DFT results

With r2SCAN, we obtain for TlCaBr3 (space group Pm-3m) (on the lattice of CsCaBr3) (remark: doubtful) a mh* (harmonic average over directions) of 1.603 m_e.

Calculations on InLuO3 (space group P3m1) with PBE yield a volume of 12.8 Å³ per atom.